Crystal & System & Method & Remark & WF shift vs. uncoated substrate [eV] \\
\hline
bare NiAl(110) surface & ordered monolayer of the carboxylic acid C19H38O2 (R-COOH → RCOO* + ½ H2, R = octadecyl), 4.33 molecules per nm², 1 per cell & r2SCAN+rVV10 on rev-vdW-DF2 geometries & this kind of calculation missed its lab check; such changes were mostly too negative & -1.93 \\